First-principles data

rhombohedral HfZr$_{2}$Se$_{6}$ in R$\bar{3}$ | LDA (remark: doubtful: the gap is so narrow that the bands may be crossed or inverted) | calculated E$_{g}$ (direct): 0.895 eV
GeSiCSn in R3m, (11-20) surface, 3.7 Å film | PBE | E$_{vac}$ − E$_{VBM}$: 4.9 eV
WC-type tantalum mononitride, O$_{\mathrm{N}}$, 25% O doping | r²SCAN | electronic density of states near the Fermi level (within about 0.4 eV): 0.318 states/eV per atom
tetragonal lead monoxide, freestanding sheet, 4-layer | HSE06@PBE | calculated band gap E$_{g}$: 2.3 eV [lab value: bulk PbO (α, P4/nmm): band gap 1.96 eV (direct)]
CoFe in Cmme, (010) surface, 4.0 Å film | MEAM (force field) | specific surface energy: 2.2 J m⁻²
trigonal ordered InP$_{0.5}$Sb$_{0.5}$ in P3m1 | PBEsol (remark: doubtful) | stiffness matrix element C44: 18.96 GPa | Poisson's ratio (Voigt–Reuss–Hill average): 0.305 | longitudinal sound speed in the polycrystalline material: 3.921 km s⁻¹ | transverse acoustic velocity v$_{T}$ in polycrystalline form: 2.078 km s⁻¹ | Θ$_{D}$ (elastic): 223.0 K
rhombohedral BiP (bismuth phosphide) in R3m, (11$\bar{2}$0) facet, 12.2 Å thick layer | HSE06 | E$_{vac}$ − E$_{CBM}$: 4.3 eV
Y2CaSe4 in Fd-3m | r2SCAN+rVV10 | orientationally averaged effective hole mass (harmonic average): 0.740 m_e
(11$\bar{2}$0)-oriented rhombohedral CdHgSeTe surface in R3m, 9.1 Å thick layer | PBE | mean nearest-neighbour distance: 2.699 Å | slab thickness d between the centres of the outermost atoms: 7.680 Å | shortest interatomic distance d$_{min}$: 2.641 Å
rhombohedral Y$_{2}$AlGaO$_{6}$ in R$\bar{3}$ | r²SCAN (remark: doubtful: it includes the strain energy of another functional's geometry) | E$_{mix}$ (ref. YAlO$_{3}$ and YGaO$_{3}$, both R$\bar{3}$c): 3.772 meV/atom
orthorhombic WB$_{4}$ (tungsten tetraboride) in Immm, Ta$_{\mathrm{W}}$, doped at 1 in 6, biaxially strained by +1.5% in the (001) plane | PBEsol | substitution energy: 0.1 eV
rhombohedral B$_{2}$NP in R3m | SevenNet-0 (machine-learned potential) | volume per atom: 9 Å^3/atom
Hf$_{2}$ZrS$_{3}$Se$_{3}$, neutral Zr$_{\mathrm{Hf}}$ (next to 5 S and 1 Se) in a sheet, 27-atom supercell | PBEsol | E$_{vac}$ − E$_{CBM}$: 5.2 eV
(0 1 0)-oriented monoclinic Bi$_{3}$SbSe$_{3}$Te$_{3}$ surface in Cm, 8.5 Å thick layer | PBEsol | E$_{vac}$ − E$_{CBM}$: 4.1 eV
Y-123 (YBa$_{2}$Cu$_{3}$O$_{7}$), Cl$_{\mathrm{O}}$ (site 3 of 4), 14.3% Cl doping | r²SCAN (remark: doubtful) | electronic density of states near the Fermi level (within about 0.4 eV): 0.332 states/eV per atom
GeSi5C6 in P3m1, N substituting for C (site 5 of 6), 1 in 24 | PBEsol | lattice parameter along the a axis: 3.101 Å | unit-cell parameter c: 15.21 Å | mean dopant-site bond length (CN = 4): 1.924 Å | volumetric strain based on volume per atom: -0.404 %
monoclinic In$_{5}$GaSe$_{4}$S$_{2}$ in Cm, freestanding sheet, 2-layer | HSE06@PBE (remark: doubtful) | E$_{vac}$ − E$_{VBM}$: 6.1 eV
rhombohedral ordered Mg$_{0.5}$Zn$_{0.5}$O in R$\bar{3}$m, neutral V$_{\mathrm{Mg}}$, 64-atom supercell | r²SCAN | largest local magnetic moment (spin contribution): 0.157 μB
rhombohedral ordered Sc$_{0.5}$Al$_{0.5}$N in R$\bar{3}$m, neutral Al$_{\mathrm{Sc}}$, biaxially strained by +2% in the (0001) plane ({111} in cubic notation), cell of 32 atoms | HSE06 | calculated largest gap near E$_{F}$: 1.813 eV | calculated HOMO-LUMO gap: 1.813 eV
ScBi2GaO6 in R3, Ge substituting for Bi (site 1 of 2), 1 in 8 | LDA (remark: doubtful: it includes the strain energy of another functional's geometry) | substitution energy: 0.8 eV
MgHgSi2O6 in R3 | PBE | calculated band gap E$_{g}$: 2.1 eV
rhombohedral BiSbSeTe$_{2}$ in R3m, freestanding sheet, 1 ML | optB88-vdW | E$_{vac}$ − E$_{CBM}$: 4.7 eV
rocksalt barium telluride in Fm$\bar{3}$m | HSE06@PBE | calculated band gap E$_{g}$: 2.3 eV
tetragonal K$_{2}$PdH$_{4}$ in I4/mmm | PBEsol | electronic density of states near the Fermi level (within about 0.4 eV): 0.193 states/eV per atom
InGaN2 in P3m1, (11-20) surface, 8.3 Å film | HSE06@PBE | E$_{vac}$ − E$_{CBM}$: 4.3 eV
cubic SnPb$_{3}$Se$_{4}$ in Pm$\bar{3}$m, neutral Sn$_{\mathrm{Se}}$ (next to 4 Pb and 2 Sn), 32-atom supercell, elemental reference states | PBEsol | E$_{f}$: 2.2 eV
Mg2Zn4S3Te3 in Cm | r²SCAN | lattice parameter along the a axis: 7.177 Å | unit cell dimension b: 12.43 Å | unit-cell parameter c: 6.781 Å
NbAl12 in Im-3 | PBEsol | lowest optical phonon frequency at Γ (imaginary shown as negative): 123.7 cm^-1
rhombohedral Cd$_{5}$SSe$_{2}$Te$_{2}$ in R3m | PET-MAD-S 1.6 (machine-learned potential) | volume per atom: 31 Å^3/atom
rhombohedral Al$_{2}$Se$_{3}$ (aluminium selenide) in R3, neutral Al$_{\mathrm{i}}$, 40-atom supercell | PBEsol (remark: doubtful) | net spin magnetic moment per cell: 0.496 μB | largest local magnetic moment (spin contribution): 0.024 μB
BaAlSiH in P3m1 | r²SCAN (remark: doubtful: it includes the strain energy of another functional's geometry) | formation enthalpy: -0.5 eV per atom
Mo (molybdenum), (1 1 1) facet, 4.5 Å thick layer | r²SCAN (remark: doubtful) | electronic density of states near the Fermi level (within about 0.2 eV): 0.564 states/eV per atom